Computed values

formula, symmetry, system, functional, remark, result
"e + B(CF3)Cl2 → Cl + B(CF3)Cl+ + 2e (dissociative ionization, gas phase)", -, -, B2GP-PLYP-D3(BJ)//ωB97X-D3(BJ), not checked against measurements, 0 K thermochemical limit for the reaction 13.32 eV
an adlayer of NiCp on Si-terminated NiSi2(111), -, 1.54 nm² cell, r2SCAN+rVV10//rev-vdW-DF2, not checked against measurements; at best metastable in rev-vdW-DF2, "average formation energy per adsorbate with respect to solid Ni, CH4 gas and H2 gas, 3.3 adsorbates/nm² 5.65 eV; average formation energy per adsorbate with respect to solid Ni, CH4 gas and H2 gas, 5.9 adsorbates/nm² 6.80 eV"
"SnO2(110) (rutile, initially clean) + 2.3 HCl(ads) per nm²", -, 1.29 nm² cell, RPBE//r2SCAN+rVV10, sensitive to the slab's thickness, "modification-induced vacuum level shift, measured against the potential deep inside the slab 0.10 eV"
amorphous HfO2 film surface with an areal OH density of 6.7/nm², -, "reaction Hf(NMe2)4 → HfC8H24N4(H)* (in which the surface's O-H bond parts, with what it took from the surface in brackets; Hf(NMe2)4 = tetrakis(dimethylamido)hafnium) at a full inhibitor layer of (dimethylamino)trimethylsilane (bound by SiMe3(NMe2) + H* → SiC3H9* + C2H7N; 2.5 per nm²), 1.19 nm² cell, gas at 10 Pa", transition-state theory on optB88-vdW//r2SCAN+rVV10, not checked against measurements; one patch of a glass that a learned potential made; with estimated vibrations, "Arrhenius activation energy of the reaction from the adsorbed state at 250 °C 0.36 eV; log10 k_fwd (k_fwd in s⁻¹, adsorbed reactant) at 250 °C 7.4; log10 of the one-way (forward) rate per site in s⁻¹ at 250 °C, with no reverse reaction 1.0"
SiN adsorbed on the Al/Ni termination of NiAl(110), -, -, r2SCAN+rVV10//rev-vdW-DF2, the same calculation in rev-vdW-DF2 missed its lab check, "formation energy relative to NH3(g), SiH4(g) and H2(g) 0.17 eV"
reaction Al(acac)(CH3)* → Al(acac)* + CH3* on Mo(111), -, acac: acetylacetonate, RPBE//rev-vdW-DF2, -, Ea from the adsorbed reactant 0.75 eV
clean (110) surface of RuAl, -, "O atom (bonded to C, and to Al and Ru of the surface) of intact adsorbed HCOOH, coverage 1.00 per nm²", RPBE ΔSCF on r2SCAN+rVV10 geometries, "not checked against measurements; at best metastable, as a reacted form is lower", O 1s binding energy shift relative to O bonded to C in gas-phase HCOOH (work function of the adsorbate-free surface added) -2.83 eV
"Ru(0001), with a quarter layer of O in hcp hollows (2×2)", -, "surface Ru atom (bonded to 9 Ru, and to Se of the adsorbate; 1.2 Å below the adsorbate-free surface's top heavy atom) beside intact adsorbed H2Se, coverage 0.99 per nm²", r2SCAN+rVV10, "at best metastable, as a reacted form is lower", minimum bond distance r_min(Ru–Ru) 2.58 Å; largest bonded Ru–Ru distance 2.72 Å; length of the Ru-Se bond to the adsorbed species 2.52 Å
NbHCl4···Al(CH3)2Cl product complex formed by gas-phase ligand exchange between NbCl5 and AlH(CH3)2, -, singlet, ωB97X-D3(BJ), -, relative entropy at 298 K and 1 bar (vs. separated reactants) -165.3 J/(mol K); additional inter-reactant Cl–Al bond distance 2.30 Å; Mayer bond index of the additional Cl–Al bond joining the two reactants 0.59; total Hirshfeld charge of the reactant 1 fragment 0.04 e
the gas-phase reaction InCl2(NHiPr) → InHCl2 + HN=CMe2, -, -, ωB97M(2)//PBE0-D3(BJ), not checked against measurements, ΔH(298 K) of reaction 85.6 kJ/mol
SiF2 on am-Al2O3 with a surface OH concentration of 7.2×10¹⁴ cm⁻², -, "coverage 0.90 per nm², intact", HSE06-D3//r2SCAN+rVV10, "not checked against measurements; one small patch, and a learned potential made the glass; the surface is metastable, as it has a lower form; a bond of the surface opens", "adsorption energy, defined as E(adsorbate/surface) − E(surface) − E(free adsorbate) -1.80 eV"
"the aqueous conversion of [Ta(NH2O)(OH)4(H2O)] (distorted pentagonal bipyramidal, singlet, ligand bound by 1 O on N and 1 amine N) to [Ta(NH2OH)(OH)5] (octahedral, singlet, ligand bound by 1 O on N, protonated at amine N)", -, "balanced by liquid water; ligand, in any protonation state: hydroxylamine", PBE0-D3(BJ)/SMD//B3LYP-D4 with no outer waters, not checked against measurements, ΔG⦵ at 25 °C 11.6 kJ/mol
reaction V(CF3)Cl3(g) + e⁻ → V(CF3)Cl2⁻(g) + Cl(g), -, -, B2GP-PLYP-D3(BJ)//ωB97X-D3(BJ), not checked against measurements, 0 K thermochemical limit for the reaction 0.38 eV
4H-SiC, -, "hydrogen-nitrogen pair (H_{i}–N_{i}), 4H polytype, charge +1, spin 1/2, about Cs symmetry, nucleus: C with 4 Si at 1.84 to 1.91 Å, 2.7 Å from the atom with the most spin, mean of 2 alike", HSE06, -, smallest-magnitude principal value of the ¹³C hyperfine tensor 11.8 MHz; intermediate-magnitude principal value of the ¹³C hyperfine tensor 11.9 MHz; A(¹³C) principal value (largest in magnitude) 21.5 MHz; part of the ¹³C hyperfine constant a_iso due to core-electron spin polarization -2.95 MHz
"OH-terminated α-cristobalite SiO2(101), 4.9 single SiOH/nm²", -, "reaction O-AlEt2* + H2O → O-AlEt(OH)* + C2H6 (co-reactant's ligand exchange; following O-H* + AlEt3 → O-AlEt2* + C2H6; the grafted Al is bonded to one O and one OH of the surface), 1.63 nm² cell", ωB97M-V//r2SCAN+rVV10 with a CCSD(T) cluster correction, not checked against measurements, "ΔE_ads before reaction (negative if bound) -0.95 eV; ΔE_rxn from the separated reactants to the separated products -1.02 eV; reaction energy from separated reactants to adsorbed products, before desorption -1.32 eV; energy needed to release the adsorbed product into the gas phase 0.30 eV"
"wurtzite CoO(0001) with 5.7 bridging OH per nm² (a model of cobalt's native oxide) versus methylated amorphous SiO2 (a model of SiOCH), with 2.8 Si-CH3 and 1.4 OH per nm²", -, "initial uptake of bis(ethylcyclopentadienyl)ruthenium after the inhibitor acetylacetone (enol) (100 Pa; a full layer wherever it stays), precursor at 10 Pa", transition-state theory on HSE06-D3(BJ)//r2SCAN+rVV10 (no better than guessing on published processes), "r2SCAN+rVV10 missed its lab check on sticking probabilities; first steps on ideal surfaces, not a film's selectivity; one patch of a glass that a learned potential made; the limits are for a further step that takes 1 s or no time; the slab may have a lower form; this approach missed its lab check on selectivity; uptake on SiOCH may be too high; uptake on oxidised Co is rough", lower-bound estimate of the decadic logarithm of the uptake-rate ratio of oxidised Co to SiOCH at 150 °C -18.5; upper limit of log10 of the uptake rate on oxidized Co over that on SiOCH at 150 °C -15.2
single C atom bound to the Al/Sc-terminated Al3Sc(111) slab already bearing 13.8 N adatoms per nm², -, 1.16 nm² cell, RPBE//rev-vdW-DF2, "the same calculation in rev-vdW-DF2 missed its lab check on clean surfaces; the surface itself rearranges; the layer rearranges into a higher form than its reference, and a lower one may exist; an adsorbed atom has sunk below the surface; an adsorbed state may be short-lived; the layer has a lower arrangement that the search missed; the layer is metastable", formation energy relative to CH4(g) and H2(g) 3.02 eV; change in adsorption energy relative to the clean surface (positive = weaker binding) 1.18 eV
gaseous WF2Cl2, -, name: dichlorodifluorotungsten, ωB97M-V//ωB97X-D3(BJ), -, triplet-to-singlet electronic energy change 0.15 eV
InP, -, palladium interstitial defect (Pd_{i}), r2SCAN+rVV10 with HSE06 band edges, a lower state may be missing; such peaks were too low in GaN, "Eem (radiative e⁻ capture, initial charge +1) 1.02 eV"
lone nickel adatom on Ni(100), -, -, r2SCAN+rVV10, this method missed its lab check on barriers, "lowest hopping diffusion barrier 0.759 eV; E_exch, barrier for swapping with a top-layer atom 1.181 eV"
Sc3RhC4, "C2/m, No. 12", "r2SCAN structure, axes c < a < b", HSE06 + Boltzmann transport with a constant mean free path, the same calculation in r2SCAN missed its lab check; so anisotropic that a polycrystal's value can lie far from the mean, "ordinary Hall effect (OHE) coefficient averaged over orientations at 295 K (weak field, negative for electrons) 11.4 ×10⁻¹⁰ m³/C"
the gas-phase dissociative ionization e⁻ + Pt(MeCp)Me → Pt(MeCp)⁺ + CH3 + 2 e⁻, -, -, ωB97M-V//ωB97X-D3(BJ), not checked against measurements; a ground state's spin is unsure, 0 K thermochemical limit for the reaction 9.59 eV
pristine rutile TiO2(110), -, "etch step *OH + *OH → *O + H2O(g) (H2O forming from OH and a neighbouring OH; once the site has reacted with 2 HBr), 1.15 nm² cell", ωB97M-V//r2SCAN+rVV10, not checked against measurements; other bonds change too; sensitive to the slab's thickness; the initial surface may have a lower form, reaction energy to separated products at the most favorable site found 1.71 eV
β-Si3N4(0001) with a NH2 coverage of 6.0 nm⁻² and a NH coverage of 6.0 nm⁻², -, "etch step (*N)SiF3 + HF(g) + NH3(g) → *NH + NH3(g) + SiF4(g) (HF breaking the last Si-N back bond, with NH3 as the proton's relay; once the site has reacted with 2 HF; the site also has a dative bond), 1.50 nm² cell", rev-vdW-DF2//r2SCAN+rVV10, not checked against measurements; the reference surface relaxed to a lower form, "coadsorption energy of the two molecules before reaction (negative = bound) -1.25 eV; ΔE_rxn (separated reactants → separated products) -0.59 eV; reaction energy from the separated reactants to the adsorbed products, before desorption -1.78 eV; ΔE_des for both gaseous products 1.19 eV"